Computed values

CCSD(T)//ωB97X-D3(BJ) run on gas-phase dissociation HiPr-fmd → (CH3)2CHNHCHNC(CH3)2 + H, parent molecule: N,N'-diisopropylformamidine (remark: not checked against measurements) finished: bond dissociation energy at 0 K = 3.69 eV
PBE0-D3(BJ) on r2SCAN+rVV10 geometries run on vitreous HfSiO₄, reaction Si-O + NH3 → Si-NH2 + H-O of one molecule with one Si-O bond, at one 1.59 Å bond picked as typical, with the attacked Si bonded to 4 O, and the leaving O to 1 Si and 1 Hf at an angle of 157° to the bond (remark: a learned potential made the glass) finished: theoretical Eg(Γ) before the molecule arrives = 6.72 eV, theoretical zone-centre energy gap of the cell before the neighbouring molecule reacts = 6.84 eV
r2SCAN with HSE06 band edges run on rhombohedral BaO₃Ti, magnesium incorporated on the titanium sublattice (remark: a further charge may be stable) finished: highest stable charge q = 0.00 e, lower end of the stable charge-state range = -2 e
transition-state theory on HSE06-D3(BJ)//r2SCAN+rVV10 run on diamond(111) surface with a full monolayer of H, one per top C atom, etch step (*C)3CH + HCl(g) → (*C)3CCl + H2(g) (HCl replacing H), 0.88 nm² cell (remark: r2SCAN+rVV10 missed its lab check on barriers; the saddle may be that of another motion) finished: log10(r/s⁻¹) for barrier crossing per vacant site from the gas at 1 Torr and 25 °C = -43.3, log10(r/s⁻¹) for barrier crossing per vacant site from the gas at 1 Torr and 250 °C = -22.6, log10(r/s⁻¹) for barrier crossing per vacant site from the gas at 1 Torr and 600 °C = -11.3, base-10 logarithm of the first-order rate constant in s⁻¹ for reaction of the adsorbed reactant at 25 °C = -37.7, base-10 logarithm of the first-order rate constant in s⁻¹ for reaction of the adsorbed reactant at 250 °C = -16.2
HSE06 hybrid DFT run on monoclinic HfO₂ (space group P2₁/c), complex formed by interstitial hydrogen and tungsten incorporated on the hafnium sublattice, charge -1, spin 1, about C1 symmetry, nucleus: Hf with 7 O at 2.03 to 2.27 Å, 3.3 Å from the atom with the most spin finished: spin density integrated over the atom's Voronoi cell = 0.005 electrons, l = 0 projected spin population in the atom's PAW sphere = 0.001 electrons, Nd↑ − Nd↓ in the atom's PAW sphere = 0.004 electrons
r2SCAN+rVV10 run on one Pb atom on suspended single-layer 1H-WSe₂ with two adjacent Se2 double vacancies, each an empty column, where it lands (remark: this method missed its lab check) finished: distance from the sheet's mid-plane = 2.44 Å
binary-encounter-Bethe (BEB) theory on G0W0 levels//ωB97X-D3(BJ) run on gaseous Ge(NCO)4, name: tetrakis(isocyanato)germane (remark: not checked against measurements) finished: electron energy at the peak of the ionisation cross section = 92 eV
HSE06 hybrid DFT run on O-site Cl dopant in a-InGaZnO₄ (270 K/ps quench), mean over sites (remark: a learned potential made the glass; not checked against measurements) finished: reaction energy for filling the oxygen vacancy with ½Cl₂ (charge state 0 → +1, Fermi level at the CBM, negative if favorable) = -1.92 eV
r2SCAN meta-GGA run on amorphous In-Ga-Zn oxide (In:Ga:Zn = 2:1:3), O atom (bonded to 4 Zn; 3.80 Å from the defect) at interstitial H (charge +1; as a hydroxyl; nearest metals Ga at 2.4 Å, In at 2.5 Å, Zn at 2.6 Å, Zn at 2.7 Å and In at 3.2 Å) (remark: such values missed their lab check; a learned potential made the glass; includes a lasting rearrangement of the glass) finished: ¹⁷O C_Q = -1.53 MHz, quadrupole asymmetry parameter η = 0.88
harmonic transition-state theory on optB88-vdW//rev-vdW-DF2 run on CH₃CH₂OH* → CH₃CH₂O* + H* on Ru(0001) precovered with 1.3 dmbd nm⁻², 1.59 nm² cell, dmbd: 2,3-dimethylbutadiene (remark: the same calculation in rev-vdW-DF2 missed its lab check on clean surfaces' barriers) finished: log10(k1/s⁻¹), forward step, T = 200 °C = 7.3, log10(k1/s⁻¹), forward step, T = 300 °C = 8.3, log10(k1/s⁻¹), forward step, T = 400 °C = 9.0, 300 °C reverse rate constant per site at unit coverages, log10(k/s⁻¹) = 2.7
HSE06 ΔSCF run on SiO2 on 4H-SiC(11-20), Si atom (bonded to 1 O at 1.82 Å and 3 C at 1.85 to 1.86 Å; 1.9 Å from the defect's centre; 2.3 Å into the 4H-SiC from the interface) at a C vacancy (charge 0; 2.2 Å into the 4H-SiC from the interface) in a stack (remark: atoms' shifts narrowly missed their lab check; one small model of the interface; atoms move off their sites; the frozen core made Si's shifts 12% too large in test molecules) finished: Si 2p chemical shift relative to the same atom in the absence of the defect = 1.10 eV
LDA on r2SCAN+rVV10 geometries run on free-standing (111) slab of polar orthorhombic (Pca21) Hf₀.₅Zr₀.₅O₂ with 6 cation layers, polar axis c, Hf and Zr in alternate planes, with 1 × (OH⁻ added on the positive face and H⁺ added on the negative face), doped with 1 La for Hf and 1 interstitial H per 45 Å² cell, dopants in the outermost cation layer at the polarization's positive face (remark: not checked against measurements) finished: E_sol (from H₂O and hexagonal La₂O₃, releasing m-HfO₂) = -2.504 eV per La